Calculated properties

## C2MgN2Se2 (space group #14)
HSE06+D3(BJ) results
remark: doubtful: it includes the strain energy of another functional's geometry
ΔE_f: -0.03 eV atom⁻¹

## intermetallic TiNb4Mo5 (space group #123)
DFT (LDA) results
remark: doubtful: it includes the strain energy of another functional's geometry
ΔE_f: -0.09 eV atom⁻¹